First-principles data

compound; space group; functional; remark; energy relative to the composition-weighted average of Rh4Pt5 and Ag4Pt5 in their I4/mmm forms [meV/atom]
Ag2Rh2Pt5; Imm2; LDA (VWN); doubtful: it includes the strain energy of another functional's geometry; 79.43